crystal  symmetry  case  theory  remark  result
WS2  -  neutral W vacancy in a sheet, 36-atom cell  HSE06@PBE  doubtful  calculated largest eigenvalue gap in the neighborhood of the Fermi level 0.978 eV
NbW2Mo3  Cmm2  -  DFT-PBE  -  atomic volume 16 Å³/atom